Computed values

At the the RPA on a reaction (on r²SCAN's orbitals, with some energies from r²SCAN) level, tetragonal Zr8Bi (I4/mmm) (remark: with the correction of another form of a product) shows a RPA energy released on H2 uptake of 1.89 eV per molecule.
At the r2SCAN level, a (112)-oriented orthorhombic TiPdSi surface (Pnma) shows an E_vac − EF of 4.53 eV.
At the r2SCAN level, rhombohedral Ti3MoC4 (R-3m) shows a compression modulus of 286 GPa.
At the r2SCAN level, triclinic Ba4Bi2O9 (P-1) shows a computed band-gap energy of 1.36 eV.
At the r2SCAN level, hexagonal CeCo2Zn (P63/mmc) shows a formation energy of -0.12 eV/atom.
According to r2SCAN, monoclinic Ag6Al (C2/m) has a total magnetic moment per atom of 0.00 μB/atom.
According to r2SCAN, α-Be3N2 has a density of 2.74 g cm⁻³, a decomposition energy (negative if stable) of -1212 meV per atom and an E_coh per atom of 5.41 eV/atom. In experiments on it, the density is 2.71 g/cm³ (cubic).
At the r2SCAN level, trigonal SrCaMgP2 (P3m1) shows a density of 2.73 g cm⁻³, a decomposition energy (negative if stable) of 53 meV per atom and an E_coh per atom of 3.69 eV/atom.
According to r²SCAN+rVV10, hexagonal Ga3AlSe4 (P63mc) has a compression modulus of 32 GPa.
At the r²SCAN+U+rVV10 level, tetragonal FeWO4Cl (P4/nmm) shows a maximum on-site magnetic moment of 3.94 μB, a magnetization of 0.00 T and an energy by which FM order is favored over the best competing order of -32 meV per magnetic atom.
At the r2SCAN level, a (131)-oriented orthorhombic ScNi4Si surface (Cmmm) (no spin) shows a γ_surf of 2.11 J/m².
At the the RPA on formation and cohesion (on r²SCAN's orbitals) level, LiZnP (F-43m) shows a compound formation energy from RPA total energies of -0.504 eV/atom and a cohesive energy E_coh from ACFDT-RPA of 2.46 eV/atom.
At the r2SCAN level, a (10-10)-oriented MAX-phase Ta2GaC surface shows a γ_surf of 2.06 J/m².
According to r2SCAN, orthorhombic ZrSnTe4 (Cmc21) has a computed band-gap energy of 0.46 eV.
At the PBEsol+DMFT at 600 K with a fixed double counting, paramagnetic level, rhombohedral YMg2Fe9 (R-3m) shows a DMFT gap in the paramagnetic phase of 0.0 eV, a DMFT quasiparticle mass enhancement m*/mb of 4.09, a DMFT Sommerfeld coefficient per mole of formula units of 371.1 mJ/(mol K²), a largest DMFT instantaneous local moment m_inst along the spin quantisation axis of 2.35 μB and a largest long-lived local moment along one axis in paramagnetic DMFT of 1.74 μB.
At the r2SCAN level, tetragonal MgNi2O4 (I41/amd) shows a density of 4.93 g cm⁻³, a decomposition energy (negative if stable) of 29 meV per atom, an E_coh per atom of 4.81 eV/atom and a density of states at the Fermi level of 0.03 per eV per atom.
According to r²SCAN+rVV10, CuPt-ordered InGaP2 (R3m) has a formation energy of -0.39 eV/atom.
According to r²SCAN+U, Ba3Fe2O6 (Cmce) has a maximum on-site magnetic moment of 3.55 μB, a magnetization of 0.00 T and an energy by which FM order is favored over the best competing order of -147 meV per magnetic atom.
According to the RPA on two polymorphs (on r²SCAN's orbitals), C49 TiSi2 (Cmcm) has a RPA energy relative to the other polymorph of -5 meV per atom.
According to r2SCAN, hexagonal ScS (P63/mmc) has a compression modulus of 104 GPa.
At the r2SCAN level, Sc2CuSi2 (C2/m) shows a V/N of 16.5 Å³ per atom.
At the r2SCAN level, cubic Ba2Ta2O7 (Fd-3m) shows a compression modulus of 168 GPa.
At the r2SCAN level, monoclinic ZrO2 shows a formation energy of -3.74 eV/atom. Experiment gives ZrO2 (P21/c) a formation enthalpy of -261.5 kcal/mol (monoclinic, 298 K).
According to r2SCAN, M'-YTaO4 (P2/c) has a density of 7.53 g cm⁻³, a decomposition energy (negative if stable) of -67 meV per atom and an E_coh per atom of 7.47 eV/atom. When YTaO4 (M' monoclinic, P2/c) is measured, the density is 7.55 g/cm³ (lightly doped phosphor).
At the r2SCAN level, tetragonal Fe4Al3Si (P4/mmm) shows a rigidity modulus of 108 GPa and a Young modulus of 266 GPa.
At the optB86b-vdW level, Sb4As2Se3 (P-3m1) shows a density of 6.03 g cm⁻³, a decomposition energy (negative if stable) of 5 meV per atom and a density of states at the Fermi level of 0.09 per eV per atom.
At the AFQMC on cohesion (against r²SCAN) level, SrAgSF (P4/nmm) shows an auxiliary-field quantum Monte Carlo correction to the cohesive energy of -0.06 eV/atom.
At the r2SCAN level, Ru7IrO16 (Immm) shows a maximum on-site magnetic moment of 0.70 μB, a magnetization of 0.03 T, a modulus of the electron spin polarization P(EF) of 6 % and an energy by which FM order is favored over the best competing order of -19 meV per magnetic atom.
According to r²SCANh, tetragonal CrTiSbO6 (P42nm) has a r²SCANh bandgap Eg of 2.84 eV and a ΔEg (smallest vertical gap minus band gap, r²SCANh) of 0.00 eV.
At the r2SCAN level, a (101)-oriented tetragonal CeRh2B2C surface (I4/mmm) shows a γ_surf of 2.04 J/m².
At the r²SCAN+rVV10 level, orthorhombic RaSbO2Br (Cmcm) shows a rigidity modulus of 19 GPa and a Young modulus of 49 GPa.
At the r2SCAN level, CrNbO4 (I41md) shows a density of 5.33 g cm⁻³, a decomposition energy (negative if stable) of 9 meV per atom and an E_coh per atom of 6.25 eV/atom.